Computed values

According to r²SCAN, wurtzite Al$_{0.75}$Sc$_{0.25}$N with charge-compensating vacancies on 2.08% of cation sites and 2.08% of N sites (zero stress, single Al$_{35}$Sc$_{12}$N$_{47}$ SQS, homogeneous polarization switching via the nonpolar h-BN-like phase) has a spontaneous polarization (half the charge switched along c) of 103.8 μC/cm².